Simulation summary

## GePS (P222_1)
HSE results
computed Eg^dir: 2.69 eV

## NdAsSe (Amm2)
HSE results
remark: 4f levels left out
computed Eg^dir: 0.51 eV
computed SOC-corrected band gap: 0.50 eV

## Ag2AuSn5P6 (I-42m)
HSE results
computed Eg^dir: 0.98 eV

## La4O4(Se2)(SeO3) (P-1)
HSE results
computed Eg^dir: 3.33 eV

## RbBiMo2O8 (P2_1/c)
HSE results
computed Eg^dir: 4.07 eV
computed SOC-corrected band gap: 3.75 eV

## π-SnS, nonmagnetic calculation
r2SCANh results
computed Eg^dir: 2.05 eV
calculated density: 4.86 g/cm³
measured: SnS (cubic, P213): optical gap 1.51 eV (film, Cu-doped, chemical bath deposited); SnS (orthorhombic, Pnma): density 5.22 g/cm³ (298 K)

## TmY2O3BrCl2 (P-3m1)
HSE results
remark: 4f levels left out
computed Eg^dir: 5.38 eV

## ordered YBr0.25Cl0.75 (P3m1)
r2SCAN+rVV10 results
computed Eg^dir: 0.95 eV